## amorphous Ga2O3, Ga atom (bonded to 4 O; 3.27 Å from the defect) at an O vacancy (charge 0; the missing O was bonded to 3 Ga; nearest metals Ga at 1.3 Å, Ga at 1.7 Å, Ga at 3.0 Å, Ga at 3.2 Å and Ga at 3.3 Å)
HSE06 on r2SCAN geometries results
remark: such values missed their lab check; a learned potential made the glass; includes a lasting rearrangement of the glass
⁷¹Ga quadrupole coupling constant (C_Q): -9.0 MHz

## hafnium(IV) silicate (I4_1/amd, no. 141), (B_{Si} + F_{O}) complex, charge 0, Cs symmetry, atom: the defect's B, with 3 O as neighbours
r²SCAN results
on-site IFC along the stiffest principal axis (rest of the lattice fixed): 46.5 eV/Å²
self-force constant along the middle principal axis with the rest of the lattice frozen: 37.4 eV/Å²
lowest eigenvalue of the single-atom Hessian (all other atoms frozen): 14.9 eV/Å²

## Re (P63/mmc), Cu on Re's site
PBEsol on r2SCAN geometries results
remark: not checked against measurements
heat of solution of Cu from bulk copper: 0.78 eV

## [Cu(HSO4)(H2O)3](aq), seesaw, singlet, ligand bound by 1 sulfuryl O, protonated at sulfuryl O; ligand, in any protonation state: sulfate
ωB97M-V/SMD//B3LYP-D4 with 12 explicit outer waters results
remark: a species often fell apart among outer waters
sum of IAO charges on the outer-shell water molecules: 0.19 e

## surface-fluorinated wurtzite ZnO(10-10), θ(F) = 11.9 nm⁻², top Zn atom (originally bonded to 4 F and 1 O), 1.34 nm² supercell
r2SCAN+rVV10 results
remark: the surface is metastable, as it has a lower form
Zn Bader charge: 1.46 e
shortest zinc–surface bond length: 1.92 Å

## adsorbed CH3CCH on Sc–Si-terminated ScSi(010) (lattice constants ordered c < a < b)
r2SCAN+rVV10//rev-vdW-DF2 results
remark: the same calculation in rev-vdW-DF2 missed its lab check
chemisorption or physisorption energy (negative if bound): -1.89 eV
formation energy referenced to gas-phase CH4 and H2: 3.42 eV

## reaction Ge(SH)4(g) + e⁻ → Ge(SH)3⁺(g) + SH(g) + 2e⁻
ωB97M-V//ωB97X-D3(BJ) results
remark: not checked against measurements
0 K thermochemical threshold energy: 10.06 eV

## butanal adsorbed on Si(100)-(2×1), with one OH and one H on each dimer, and every OH on the same side of the row, coverage 0.85 per nm², reacted: its O on 1 Si, 1 of its C on 1 Si, inserted into a surface bond, and in the surface 1 Si-Si bond opened
HSE06-D3//r2SCAN+rVV10 results
remark: not checked against measurements; other products may be lower
E_ads for reactive adsorption from the gas phase (negative if exothermic): -1.82 eV

## bare (0001) surface of β-Si3N4, etch step *Si + *NH2 + HCl(g) → *Si-Cl + NH3(g) (HCl turning NH2 into NH3; once the site has reacted with 2 HCl), cell area 1.50 nm²
HSE06-D3(BJ)//r2SCAN+rVV10 results
remark: not checked against measurements; the surface is metastable, as it has a lower form
activation energy Ea with respect to the adsorbed reactant state: 0.56 eV
energy of the transition state with respect to the infinitely separated reactants: -0.20 eV
Ea,rev (from adsorbed products): 2.16 eV
overall barrier height (greatest energy of any state above any preceding one, desorption steps included): 2.29 eV

## the reaction CH3CH(CH3)NC(CH3)O* → CH3CH(CH2)NC(CH3)O* + H* on Co(0001)
harmonic transition-state theory on optB88-vdW//rev-vdW-DF2 results
remark: the same calculation in rev-vdW-DF2 missed its lab check on barriers
log10(k1/s⁻¹), forward step, T = 200 °C: 4.8
log10(k1/s⁻¹), forward step, T = 300 °C: 6.1
log10(k1/s⁻¹), forward step, T = 400 °C: 7.1
log10 of the backward rate constant in site⁻¹ s⁻¹ at 300 °C and unit coverages: 6.9

## bare TiN(100) surface, bis(ethylcyclopentadienyl)ruthenium adsorbed on a full inhibitor layer of hexafluoroacetylacetone (enol) (bound by Hhfac → C5HO2F6* + ½ H2; 2.8 per nm²), surface cell area 1.78 nm²
transition-state theory on r2SCAN+rVV10 results
remark: not checked against measurements; its electronic state is in doubt; with estimated vibrations
common logarithm of k_des in s⁻¹ for the molecularly adsorbed species leaving intact at 150 °C: 11.9

## NaSn5 (P-421m), r2SCAN structure
PBEsol results
Sharvin conductance per unit area through the (001) plane: 0.0557 ×10¹⁵ S/m²
Sharvin conductance per unit area through the (100) plane: 0.296 ×10¹⁵ S/m²
Sharvin conductance per unit area through the (110) plane: 0.341 ×10¹⁵ S/m²
Sharvin conductance per unit area through the (101) plane: 0.249 ×10¹⁵ S/m²
Sharvin conductance per unit area through the (111) plane: 0.309 ×10¹⁵ S/m²

## the reaction MoOI* → MoO* + I* on Mo(110)
optB88-vdW//rev-vdW-DF2 results
remark: the same calculation in rev-vdW-DF2 missed its lab check
activation energy (Ea) relative to the adsorbed reactant state: 0.31 eV

## anatase (titanium(IV) oxide), Cu_{Ti} center, charge -2, spin 1/2, about C2v symmetry, nucleus: O with 2 Ti at 1.86 to 1.93 Å and 1 Cu at 1.96 Å, 1.96 Å from the atom with the most spin, mean of 2 alike
r2SCAN on HSE06 geometries results
CQ(¹⁷O): -2.24 MHz
spin density integrated over the atom's Voronoi cell: 0.061 electrons

## the gas-phase dissociative electron attachment e⁻ + C2H → CH + C⁻, parent molecule: ethynyl radical
CCSD(T)//ωB97X-D3(BJ) results
remark: not checked against measurements
0 K thermochemical threshold energy: 6.26 eV

## amorphous HfO2 film surface with an areal OH density of 6.7/nm², reaction O-H* + HfCp2Me2 → O-Hf(C5H5)2Me* + CH4 (HfCp2Me2 = bis(cyclopentadienyl)dimethylhafnium) at a full inhibitor layer of (dimethylamino)trimethylsilane (bound by SiMe3(NMe2) + H* → SiC3H9* + C2H7N; 2.5 per nm²), surface cell area 1.19 nm²
r2SCAN+rVV10 results
remark: one patch of a glass that a learned potential made
partial charge of the reacting O atom at the transition state from Bader analysis: -1.29 e
partial charge of the reacting H atom at the transition state from Bader analysis: 0.46 e
partial charge of the reacting Hf atom at the transition state from Bader analysis: 2.25 e
partial charge of the reacting C atom at the transition state from Bader analysis: -0.43 e